Formula	Space group	Method	C_abs/V of a small sphere in water (400–700 nm) [μm²/μm³]	C_abs/V of a small sphere in water (700–1350 nm) [μm²/μm³]
tetragonal intermetallic Y₅MgRu₄	P4/mmm	r2SCAN meta-GGA	20	7.4
monoclinic Y₄GaI₅ (yttrium gallium iodide)	C2/m	r2SCAN+rVV10	14	8.1
Mg5Zn4Al4	I4/m	r2SCAN meta-GGA	6.1	1.8
monoclinic intermetallic ZnIn₄Ga₃	C2/m	r2SCAN meta-GGA	3.8	1.3